First-principles data

cubic Ba<sub>2</sub>Pt [Fm-3m] | r2SCAN | barium 5d density of states at the Fermi energy per eV per barium atom 0.58 | platinum 5d density of states at the Fermi energy per eV per platinum atom 0.082
tetragonal La<sub>2</sub>Pd<sub>4</sub>ZnP<sub>3</sub> [P-4m2] | r2SCAN | lanthanum 5d density of states at the Fermi energy per eV per lanthanum atom 0.61 | lanthanum 4f density of states at the Fermi energy per eV per lanthanum atom 0.11 | palladium 4d density of states at the Fermi energy per eV per palladium atom 0.27 | zinc 3d density of states at the Fermi energy per eV per zinc atom 0.010 | phosphorus 3p density of states at the Fermi energy per eV per phosphorus atom 0.38
trigonal Rh<sub>3</sub>Zn<sub>2</sub>Ge [P-3m1] | r2SCAN | rhodium 4d density of states at the Fermi energy per eV per rhodium atom 0.34 | zinc 3d density of states at the Fermi energy per eV per zinc atom 0.008 | germanium 4s density of states at the Fermi energy per eV per germanium atom 0.025 | germanium 4p density of states at the Fermi energy per eV per germanium atom 0.091
cubic Ti<sub>6</sub>PtZn [Pm-3] | r2SCAN | titanium 3d density of states at the Fermi energy per eV per titanium atom 1.20 | platinum 5d density of states at the Fermi energy per eV per platinum atom 0.24 | zinc 3d density of states at the Fermi energy per eV per zinc atom 0.036
rhombohedral Hf<sub>4</sub>C<sub>3</sub>N [R-3m] | r2SCAN | hafnium 5d density of states at the Fermi energy per eV per hafnium atom 0.18 | carbon 2p density of states at the Fermi energy per eV per carbon atom 0.10 | nitrogen 2p density of states at the Fermi energy per eV per nitrogen atom 0.062
monoclinic MnHfSe<sub>4</sub> [P2/m] | r²SCAN+rVV10 | manganese 3d density of states at the Fermi energy per eV per manganese atom 0.067 | hafnium 5d density of states at the Fermi energy per eV per hafnium atom 0.028 | selenium 4p density of states at the Fermi energy per eV per selenium atom 0.036
orthorhombic Sc<sub>3</sub>Ni<sub>2</sub>Zn<sub>9</sub> [Immm] | r2SCAN | scandium 3d density of states at the Fermi energy per eV per scandium atom 1.35 | nickel 3d density of states at the Fermi energy per eV per nickel atom 0.67 | zinc 3d density of states at the Fermi energy per eV per zinc atom 0.014
monoclinic Y<sub>3</sub>Rh<sub>2</sub>Si<sub>4</sub> [C2/m] | r2SCAN | yttrium 4d density of states at the Fermi energy per eV per yttrium atom 0.67 | rhodium 4d density of states at the Fermi energy per eV per rhodium atom 0.44 | silicon 3p density of states at the Fermi energy per eV per silicon atom 0.23